Simulation summary

| compound | system | theory | remark | z_max(molecules) − z_max(uncoated surface), excluding H atoms [Å] |
|---|---|---|---|---|
| hydroxylated monoclinic ZrO₂(1̄11) surface carrying 4.5 bridging OH per nm² | ordered monolayer of the silanetriol C12H28O3Si (O-H* + R-Si(OH)3 → O-Si(OH)2R* + H2O, R = dodecyl), 2.25 molecules per nm², 1 per cell | rev-vdW-DF2 | this kind of calculation missed its lab check; the silanes aren't cross-linked; protons moved, so the layer isn't quite the equation's product; includes a rearrangement of the surface | 7.9 |
| clean Ag(111) | ordered monolayer of the carboxylic acid C8H8O2 (R-COOH → RCOO* + ½ H2, R = benzyl), 3.47 molecules per nm², 1 per cell | rev-vdW-DF2 | this kind of calculation missed its lab check | 6.5 |
| bare wurtzite ZnO(101̄0) | ordered monolayer of the thiol C11H24OS (R-SH → RS* + H*, R = 11-hydroxyundecyl, H* on a surface anion), 4.47 molecules per nm², 3 per cell | rev-vdW-DF2 | this kind of calculation missed its lab check | 13.7 |
| clean Ni(111) | ordered monolayer of the thiol C11H24S (R-SH → RS* + ½ H2, R = undecyl), 3.85 molecules per nm², 1 per cell | rev-vdW-DF2 | this kind of calculation missed its lab check | 11.9 |
| clean Rh(111) | ordered monolayer of the alkyne C10H18 (R-C≡CH → RCC* + ½ H2, R = octyl), 4.02 molecules per nm², 1 per cell | rev-vdW-DF2 | this kind of calculation missed its lab check | 9.0 |
| bare CoSi2(111), ending in a Si-Co-Si trilayer | ordered monolayer of the amine C12H27N (R-NH2 → RNH2*, R = dodecyl), 4.1 molecules per nm², 2 per cell | rev-vdW-DF2 | this kind of calculation missed its lab check; not every molecule is bonded to the surface | 13.7 |
| clean anatase TiO₂(101) surface | ordered monolayer of the phosphonic acid C11H26NO3P (R-PO(OH)2 → RPO3H* + H*, R = 11-aminoundecyl, H* on a surface anion), 2.58 molecules per nm², 1 per cell | rev-vdW-DF2 | this kind of calculation missed its lab check | 9.0 |